## cubic RhPtP(100) slab [F4̄3m]
DFT-r2SCAN results
E_surf: 1.1 J/m2

## hexagonal La₂CuGa₃(0001) slab [P6/mmm]
DFT-r2SCAN results
E_surf: 1.2 J/m2

## monoclinic TiAg₂Au(001) slab [P2/m]
DFT-r2SCAN results
E_surf: 0.9 J/m2

## Cu4GeS4 [P21/c], (11-1) surface
DFT-r2SCAN results
remark: perhaps lowered by a distortion
E_surf: 0.3 J/m2

## Sr2BiO4 [Pbam], (101) surface
r²SCAN+rVV10 results
E_surf: 0.9 J/m2

## orthorhombic Li₇Ti₁₆N₂₄(011) slab [Cmmm]
DFT-r2SCAN results
E_surf: 1.3 J/m2

## rhombohedral AgCr₂Se₄(022̄7) slab [R3̄m]
DFT-r2SCAN results
E_surf: 0.4 J/m2

## monoclinic Pb₂AcIBrF₅(131̄) slab [C2]
r²SCAN+rVV10 results
E_surf: 0.5 J/m2

## cubic PtGeSe(302) slab [P2₁3]
DFT-r2SCAN results
E_surf: 1.2 J/m2

## Li12InAl3Sb8 [P-4], (110) surface
r²SCAN+rVV10 results
E_surf: 0.6 J/m2

## monoclinic Co₃Ta₂Te₁₀(001) slab [C2/m], without spin polarization
r²SCAN+rVV10 results
E_surf: 0.2 J/m2

## rhombohedral Cd₇Te₆S(112̄3) slab [R3m]
DFT-r2SCAN results
E_surf: 0.3 J/m2

## orthorhombic CaAg₃F₆(001) slab [Cmmm]
DFT-r2SCAN results
E_surf: 0.4 J/m2

## hexagonal TiInB(0001) slab [P6̄m2]
DFT-r2SCAN results
E_surf: 0.2 J/m2

## BaLa2O4 [Pnma], (100) surface
DFT-r2SCAN results
E_surf: 0.8 J/m2

## triclinic Zn₅Ga₁₆Sn₃SbAs₂₃(012) slab [P1]
DFT-r2SCAN results
E_surf: 0.8 J/m2

## orthorhombic BiF₃(001) slab [Pnma]
DFT-r2SCAN results
E_surf: 0.5 J/m2

## hexagonal La₂Th₃Ge₃C(0001) slab [P6₃/mcm]
DFT-r2SCAN results
E_surf: 1.1 J/m2

## orthorhombic SrGe(100) slab [P2₁2₁2₁]
DFT-r2SCAN results
E_surf: 0.6 J/m2

## sulvanite Cu₃VS₄(100) slab [P4̄3m], alternative termination
DFT-r2SCAN results
remark: may be polar
E_surf: 0.7 J/m2

## cubic IrGa(100) slab [P2₁3]
DFT-r2SCAN results
E_surf: 1.7 J/m2

## monoclinic Mg₁₅Te₄Se₁₁(104) slab [P2₁]
DFT-r2SCAN results
E_surf: 0.5 J/m2

## NaNi2ScO6 [Cc], (001) surface, no spin
r²SCAN+U+rVV10 results
remark: may be polar
E_surf: 0.9 J/m2

## 1T-SiTe2 [P-3m1], (10-11) surface
r²SCAN+D4 results
E_surf: 0.2 J/m2